{"compound": "RuAl", "space_group": "#221", "system": "freestanding 0.45 nm thick membrane with (100) surface orientation, made, 3-atomic-layer slab with two Al-terminated surfaces", "method": "PBEsol + non-self-consistent spin-orbit coupling on rescaled r2SCAN geometries", "remark": "run without spin, though it may be magnetic", "electronic density of states at the Fermi energy, N(E_F) [states/(eV atom)]": 1.08}